Simulation summary

## interstitial N at the metastable form of the coincidence interface of Al-terminated θ-CuAl2(001) with Ta-terminated WC-type TaN(0001), one solute atom per 1.08 nm², matched at 3:15 surface cells, rotated by 15°, TaN strained by 0.1% and -3.7%
r²SCAN results
remark: not checked against measurements; an idealized interface, with no sites tried inside the TaN; the clean interface may be only metastable; it's nearly two separate defects in one place; may depend strongly on the coverage
segregation energy at the most stable site, relative to an interstitial site in bulk CuAl2 (negative = favourable): -0.57 eV